r²SCAN predicts that a (010)-oriented RbBr2Cl surface in Cm, #8 (10.2 Å thick film) (remark: doubtful: it includes the strain energy of another functional's geometry) has an E_surf of 0.11 J m⁻².
PBEsol predicts that a (001)-oriented LaPdSn2 surface in Cmcm, #63 (4.6 Å thick film) has a theoretical E_g of 0.00 eV.
HSE06 predicts that a (11-20)-oriented YScAl2N4 surface in R3m, #160 (4.7 Å thick film) has a theoretical smallest valence-to-conduction band gap at the same k-point of 2.149 eV.
SevenNet-l3i5 (machine-learned potential) gives a (010)-oriented Rh2Pd13 surface in P-1, #2 (11.6 Å thick film) an E_surf of 1.21 J m⁻².
PBEsol gives a (0001)-oriented film of RuIr2Co2 (≈10-Å-thick layer, indices in the ordered crystal's lattice basis) (remark: doubtful) a net magnetization of 0.55 μB/atom.
r²SCAN gives a neutral nickel self-interstitial in WCo4NiSi9 in R3m, #160 (45 atoms/cell) a max. displacement of host atoms of 0.221 Å.
r²SCAN predicts that a neutral tin self-interstitial in Y3Pt12Sn in P4/mmm, #123 (32 atoms/cell) has a max. displacement of host atoms of 1.008 Å.
LDA gives a (001)-oriented TeSe surface in P212121, #19 (16.8 Å thick film) an ionisation energy of 4.83 eV.
r²SCAN predicts that a neutral gallium vacancy (site 3 of 4) in Ga6PAs5 in R3, #146 (24 atoms per supercell, pure elements as reference) (remark: doubtful) has a formation energy E_f of 3.86 eV.
HSE06+D3(BJ) gives HfTaS2Te2 in P3m1, #156 a DOS near E_F (about ±0.4 eV) of 0.368 states/eV per atom.
r2SCAN+D3(BJ) gives BiSb3S3Te3 in Pm, #6 (remark: doubtful: the gap is so narrow that the bands may be inverted) a hole effective mass (harmonic mean over directions) of 0.148 m₀.
PBEsol predicts that a neutral tantalum vacancy in TiTa2VSi8 in C2, #5 (36 atoms/cell) has a DOS near E_F (about ±0.4 eV) of 0.421 states/eV per atom.